DFT results

Formula & Symmetry & Case & Method & Remark & Result \\
\hline
MoNi5Al4 & P4/mmm & +1.5% biaxial strain in the (001) plane, other dimensions held & LDA & - & density of states within about 0.2 eV of the Fermi level 0.625 states/eV per atom \\
ScAuIn5 & P4/mmm, #123 & - & WC & - & density of states within about 0.2 eV of the Fermi level 0.437 states/eV per atom \\
Y2Ni4AlGe3 & P-4m2, #115 & +3% [100] uniaxial strain, lateral dimensions fixed & r²SCAN & - & density of states within about 0.2 eV of the Fermi level 0.587 states/eV per atom; energy relative to the unstrained cell 9.091 meV/atom; uniaxial stress, positive in tension 5.975 GPa \\
Cu4GeTe5 & R-3m, #166 & keeping the Sn4GeTe5 lattice & optB88-vdW & doubtful & density of states within about 0.2 eV of the Fermi level 0.744 states/eV per atom \\
Pt2Fe5Pd & Imm2, #44 & - & optPBE-vdW & - & density of states within about 0.2 eV of the Fermi level 1.033 states/eV per atom; spin polarisation near the Fermi level -66.21 %; largest spin moment on one atom 2.721 μB \\
ZrTaNb6 & Amm2, #38 & sheared by +2.4% between the [001] and [010] axes & HISS & - & density of states within about 0.2 eV of the Fermi level 0.982 states/eV per atom; energy relative to the unstrained cell 0.979 meV/atom; shear stress 0.865 GPa \\
Ta3Hf2W3 & Immm, #71 & - & r²SCAN & - & density of states within about 0.2 eV of the Fermi level 0.975 states/eV per atom \\
MgIrSn2 & Cmcm, #63 & - & LDA & - & density of states within about 0.2 eV of the Fermi level 0.298 states/eV per atom \\
diplatinum silicide & I4/mmm, #139 & - & r²SCAN & - & density of states within about 0.2 eV of the Fermi level 0.236 states/eV per atom; mean Fermi velocity 11.14 10⁵ m/s \\
ScTa6Nb2 & P-3m1, #164 & - & SCAN+rVV10 & doubtful & density of states within about 0.2 eV of the Fermi level 1.143 states/eV per atom \\
Zr3Pd2NiAl3 & P-62m, #189 & -1% [11-20] uniaxial strain & r²SCAN & - & density of states within about 0.2 eV of the Fermi level 0.438 states/eV per atom; energy relative to the unstrained cell 0.874 meV/atom; uniaxial stress, positive in tension -0.991 GPa \\
TiNbMoCo & Imm2, #44 & - & LDA & - & density of states within about 0.2 eV of the Fermi level 1.173 states/eV per atom; mean Fermi velocity 2.802 10⁵ m/s \\
CrNi5C2N2 & Cm, #8 & at a pressure of 6 GPa & PBEsol & - & density of states within about 0.2 eV of the Fermi level 0.557 states/eV per atom \\
Mn2S3 & R-3c & at 1.5 GPa & r²SCAN & - & density of states within about 0.2 eV of the Fermi level 0.449 states/eV per atom; largest spin moment on one atom 2.843 μB \\
Hg2ZnTe3 & I4/mmm, #139 & - & HSE06 & - & density of states within about 0.2 eV of the Fermi level 0.373 states/eV per atom \\
LaPd4Ag & F-43m, #216 & - & OFR2 & - & density of states within about 0.2 eV of the Fermi level 0.776 states/eV per atom \\
Mn3Co4Pt3 & P3m1, #156 & - & vdW-DF2 & doubtful: the run may have ended in a false, metastable or unconverged electronic or spin state & density of states within about 0.2 eV of the Fermi level 1.340 states/eV per atom; spin polarisation near the Fermi level -41.91 %; largest spin moment on one atom 2.323 μB \\
TaGeAs & P4/nmm, #129 & - & SCAN & - & density of states within about 0.2 eV of the Fermi level 0.250 states/eV per atom \\
Pd6Ag2B & Fm-3m, #225 & - & HSE06 & - & density of states within about 0.2 eV of the Fermi level 0.236 states/eV per atom \\
LuAsSb & P4/nmm & - & r²SCAN & doubtful & density of states within about 0.2 eV of the Fermi level 0.633 states/eV per atom \\
HgIn7 & Fm-3m & - & r²SCAN & - & density of states within about 0.2 eV of the Fermi level 0.362 states/eV per atom \\
6R-tantalum disulfide & - & -0.8% [1-100] uniaxial strain & rev-vdW-DF2 & - & density of states within about 0.2 eV of the Fermi level 0.572 states/eV per atom; energy relative to the unstrained cell 0.738 meV/atom; uniaxial stress, positive in tension -1.444 GPa \\
B19 MoRh & - & -2.4% [100] uniaxial strain & r²SCAN & - & density of states within about 0.2 eV of the Fermi level 0.802 states/eV per atom; mean Fermi velocity 4.946 10⁵ m/s; energy relative to the unstrained cell 12.17 meV/atom; uniaxial stress, positive in tension -10.99 GPa \\
Sc2CuIn3 & P3m1, #156 & - & N12 & - & density of states within about 0.2 eV of the Fermi level 0.430 states/eV per atom \\